Calculated properties

We ran DFT (r2SCAN) on a (0001)-oriented rhombohedral Mo3Ta4S14 surface (R3) and found that its γ_surf is 0.05 J m-2.

We ran DFT (r2SCAN) on a (11-1)-oriented monoclinic HfBaNaSbO6 surface (P2_1/m) and found that its γ_surf is 1.35 J m-2.